Simulation summary

1. MnTi<sub>4</sub>N<sub>5</sub> (I4/mmm), ion: Cu, by: interstitial: the learned potential PET-OMat (on structures that it relaxed and DFT didn't) copper interstitial migration energy along the most favorable pathway (machine-learning potential) 1.25 eV